DFT results

amorphous Ta₂O₅ layer between (001)-oriented TiN electrodes, Ta atom (bonded to 5 O at 1.88 to 2.19 Å; 3.4 Å into the amorphous Ta2O5 from the electrode's outer plane) in a stack; r2SCAN ΔSCF (remark: atoms' shifts narrowly missed their lab check; one small model of the interface; a final state screened by an electron from the metal, up to 1 eV under the poorly screened one; the oxide's binding energies are probably too high); offset of the solid's Fermi-referenced Ta 4f binding energy from the vacuum-referenced Ta 4f ionization energy of gaseous TaF₅ -10.10 eV
metal-insulator-metal stack (amorphous SiO₂, TaN(001) electrodes, O excess of 4.0 atoms/nm²), Ta atom (bonded to 6 N at 1.78 to 2.54 Å; bonded to the added N; in the electrode's outer plane) at interstitial N (2.0 Å into the amorphous SiO2 from the electrode's outer plane) in a stack; PBEsol ΔSCF on r2SCAN geometries (remark: atoms' shifts narrowly missed their lab check; one small model of the interface; atoms move off their sites); offset of the solid's Fermi-referenced Ta 4f binding energy from the vacuum-referenced Ta 4f ionization energy of gaseous TaF₅ -11.27 eV; Ta 4f XPS chemical shift from the mean line of the electrode interior in the defect-free stack 0.09 eV; Ta 4f binding energy shift due to initial-state effects, relative to the line averaged over the electrode interior before the defect is introduced -0.30 eV; final-state contribution to the Ta 4f core-level shift relative to the mean line inside the electrode without the defect 0.39 eV